formula  symmetry  case  theory  remark  result  lab value
SbSeI  P2_1/c, No. 14  neutral selenium-on-iodine antisite defect, simulation box of 36 atoms  PBE+D3(BJ)  doubtful: the moment doesn't fit the electron count, so bands are partly filled on this k-mesh  calculated widest gap near the Fermi level 1.214 eV; calculated gap between filled and empty levels 0.000 eV  undoped SbSeI (SbSI type, Pnma): band gap = 1.61 eV
Hf3SnGe2Si2O16  C2, No. 5  -  GGA-PBEsol  -  mean electron effective mass 0.50 m_e  -
L12 PdPt3  -  (1 1 1)-oriented surface, 9.1 Å thick layer  GGA-PBE  -  work function 5.61 eV  -
CoAg  P-6m2, No. 187  (11-20)-oriented surface, 9.3 Å thick layer  GGA-PBEsol  -  mean distance to the nearest neighbour 2.451 Å; distance between the film's outermost nuclei 8.490 Å; shortest distance between two atoms 2.217 Å  -